Computed values

4H-SiC (P63mc), Si on C's site next to Ti on Si's site, 4H polytype, charge +3, spin 1/2, on the quasi-cubic site of C and the quasi-cubic site of Si, about Cs symmetry, nucleus: Ti with 2 Si at 2.25 to 2.29 Å and 4 C at 2.33 to 2.63 Å, part of the defect and with the most spin by HSE06 (remark: the ground state is unsure) -> N↑ − N↓ in the atom's Voronoi cell 0.593 electrons, spin-up minus spin-down s occupation in the atom's PAW sphere 0.005 electrons, p contribution to the site's PAW-sphere spin magnetisation 0.017 electrons, d-projected spin magnetization within the atom's PAW sphere 0.492 electrons